According to LDA+U, a free-standing 2D crystal of NiTiO2Br2 (space group #25) (1-layer) has a total magnetic moment per atom of 0.33 μB per atom. At the DFT (LDA) level, the (100) gallium antimonide surface (space group #119) (film thickness 13.6 Å) (remark: doubtful: it includes the strain energy of another functional's geometry) shows a surface energy γ of 0.56 J/m^2. According to DFT (PBE), O replacing N (ON) (site 3 of 3) in Hf4Nb2CN5 (space group #164) (x_O = 20%) has a near-Fermi-level density of states (DOS, window half-width ≈ 0.4 eV) of 0.295 states/eV per atom. At the DFT (PBE) level, Zn replacing Al (ZnAl) in scandium aluminate (space group #155) (on 1 of 8 sublattice sites) shows a net spin magnetization integrated over the cell of 1 μB and a maximum atom-resolved spin moment of 0.094 μB. According to DFT (PBE), the (100) SrHfRu2Ge2 surface (space group #31) (film thickness 6.6 Å) has a near-Fermi-level density of states (DOS, window half-width ≈ 0.2 eV) of 0.515 states/eV per atom. According to hybrid DFT (HSE06), a (11-20)-cut slab of MgSnAs2 (film thickness ~9 Å, plane indexed on the ordered lattice, Sb replacing the outermost As atoms) has an IP of 5.37 eV. According to PBE+D3(BJ), the (001) rock-salt potassium chloride surface (film thickness 18.7 Å) (remark: doubtful: it includes the strain energy of another functional's geometry) has a surface energy γ of 0.23 J/m^2. Experimentally, the (001) surface of KCl (Fm-3m) has a surface energy of 0.11 J/m² (single crystal, (001) face, 298 K, in air, cleavage). According to DFT (LDA), Pb substituting for In (site 5 of 6) in In6Al2N7As (space group Cm) (1 in 12) (remark: doubtful: it includes the strain energy of another functional's geometry) has a ΔE_sub of 2.04 eV. According to DFT (PBEsol), ordered InP0.8As0.2 (space group #8) has a theoretical maximum bandgap in the neighbourhood of the Fermi energy of 0.341 eV and a theoretical electronic gap between occupied and empty levels of 0.341 eV. According to vdW-DF-cx, a free-standing 2D crystal of aluminum chloride (space group #12) (layer count 2) has a directional harmonic mean hole mass ⟨1/mh*⟩⁻¹ of 1.918 mₑ. According to PET-OMat-S (machine-learned potential), Al substituting for Si (site 2 of 4) in GeSi2C2Sn (space group P3m1) (1 in 12) has a ΔE_sub of 0.06 eV. At the HSE06@PBE level, a free-standing 2D crystal of lead bromide (space group #186) (layer count 2) shows a CBM depth below vacuum of 4.00 eV. According to DFT (PBEsol), Si substituting for N (next to 1 Al, 2 In and 3 Sc) in Sc2InAl2N5 (space group C2/m) (1 in 15) has a length of lattice vector a of 10.23 Å, a lattice parameter b of 3.141 Å, a unit cell dimension c of 7.835 Å, a mean distance between the dopant and its 6 nearest neighbours of 2.442 Å and a relative change in volume per atom of 6.160 %. At the DFT (r2SCAN) level, the (010) Ti2CN surface (space group #12) (film thickness 6.0 Å) (remark: doubtful: it includes the strain energy of another functional's geometry) shows a surface energy γ of 3.44 J/m^2. At the DFT (PBEsol) level, A15 Nb3Ir shows a heat of formation of -0.43 eV/atom. According to SCAN, Ge replacing As (GeAs) in rubidium arsenide (space group #194) (on 1 of 6 sublattice sites) (remark: doubtful) has a near-Fermi-level density of states (DOS, window half-width ≈ 0.4 eV) of 0.290 states/eV per atom. According to HSE06@PBE, a free-standing 2D crystal of 2H-tin disulfide (1-layer) has an IP of 7.31 eV. As measured, SnS2 (P-3m1) has an ionisation energy of 6.44 eV (single crystal, 300 K, slight surface contamination, possible band bending, XPS). According to DFT (PBEsol), Sn replacing In (SnIn) in HgIn (space group #166) ((0001)-oriented, in-plane biaxial strain of +2.4%, 1 of 16 sites doped) has a near-Fermi-level density of states (DOS, window half-width ≈ 0.4 eV) of 0.429 states/eV per atom. At the PBE+D3 level, the (11-20) ordered Ga0.25Al0.75N surface (space group #156) (film thickness 6.3 Å) (remark: doubtful: it includes the strain energy of another functional's geometry) shows a surface energy γ of 2.36 J/m^2. According to rVV10, ZrTiP2Cl2 (space group #6) (remark: doubtful) has a directional harmonic mean hole mass ⟨1/mh*⟩⁻¹ of 1.289 mₑ. According to DFT (PBEsol), TaNb2C3 (space group #164) has a B0 of 326 GPa. According to DFT (PBEsol), a neutral interstitial Cu atom (Cu(i)) in alpha-cesium bifluoride (space group #140) (relative to the pure elements, supercell of 32 atoms) has a formation energy E_f of 3.35 eV. According to PBE+D3(BJ), SnSSe (space group #6) has a directional harmonic mean hole mass ⟨1/mh*⟩⁻¹ of 0.885 mₑ. According to PBEsol+D3(BJ), a neutral O-site vacancy (VO) (site 1 of 3) in ordered Ba0.2Sr0.8O (space group #71) (30 atoms/cell) (remark: doubtful: a missing or small moment may come from starting with too little spin, or none) has a net spin magnetization integrated over the cell of 0.000 μB and a maximum atom-resolved spin moment of 0.000 μB. According to DFT (r2SCAN), CuNiSn8 (space group #21) (remark: doubtful: the reference from which the result counts may be unsound) has an excess enthalpy over a mechanical mixture of Ccce CuSn4 and Ccce NiSn4 of 0.788 meV/atom. At the DFT (PBEsol) level, Nb4CN (space group P21/m) shows a Debye temperature (elastic) of 535.1 K. According to DFT (PBE), S replacing N (SN) (next to 3 Ga and 1 In) in In2GaAl2N5 (space group #160) (on 1 of 15 sublattice sites) has a length of lattice vector a of 3.354 Å, a unit cell dimension c of 41.80 Å, a mean distance between the dopant and its 4 nearest neighbours of 2.408 Å and a relative change in volume per atom of 4.825 %. According to PBE+D3(BJ), ZrSSe (space group #164) has a length of lattice vector a of 3.688 Å, a unit cell dimension c of 11.76 Å, a crystal density of 4.850 g/cm3, an average distance from each atom to its closest neighbor of 2.598 Å and an average interlayer spacing of 5.878 Å. According to PBE+D3(BJ), the (11-20) Mg2Sb3 surface (space group #164) (film thickness 7.2 Å) has a theoretical VBM–CBM gap of 0.00 eV. At the DFT (LDA) level, the (11-20) Ca3S2Se surface (space group #187) (film thickness 6.0 Å) shows a theoretical minimum direct band gap of 1.742 eV. At the BLYP level, the (11-20) hexagonal tungsten trioxide surface (space group #191) (film thickness 4.9 Å) shows a surface energy γ of 1.69 J/m^2. According to DFT (r2SCAN), a neutral Ba vacancy in Ba2ZrTiO6 (space group Fm-3m) (30-atom cell) (remark: doubtful) has a net spin magnetization integrated over the cell of 2 μB.